Computed values

Q: What does PET-MAD-S 1.6 (machine-learned potential) give for SnGeTe4 in P-42c?
A: The ΔH<sub>f</sub> is -0.09 eV atom⁻¹.

Q: What does r2SCAN give for francium potassium titanium chloride (FrKTiCl<sub>6</sub>) in F-43m?
A: The lowest optical-branch frequency at the BZ center (negative for an imaginary mode) is 30.42 cm⁻¹, the orientationally averaged electronic relative permittivity ε<sub>r</sub>,∞ is 3.050, the static refractive index n(0) averaged over directions is 1.746 and the optical birefringence (extraordinary minus ordinary) is 0.000.

Q: What does HSE06 give for Zn₆SeSTe₄ in #23 (-1.6% biaxial strain in the (010) plane)?
A: The d<sub>max</sub> from S to its first coordination shell is 2.442 angstrom and the perpendicular strain ε<sub>⊥</sub> along the (010) normal is 1.305 %.

Task: estimate the PBEsol result for Al<sub>4</sub>PAsSb<sub>2</sub> in R3m (+1.2% shear, axes [1-100] and [11-20]).
Answer: theoretical minimum direct energy gap 0.426 eV